## hexagonal Pt2B(0001)/cubic YPt2(110) interface
r2SCAN+rVV10 results
W_sep: 3.30 J/m^2
shortest nearest-neighbor distance across the interface: 2.51 Å
work function difference (Pt2B minus YPt2): 0.977 eV

## Pnma ZrPtGe(001) on R-3m KYS2(0001)
r2SCAN+rVV10 results
remark: this method failed a lab check: work of separation
W_sep: 0.559 J/m^2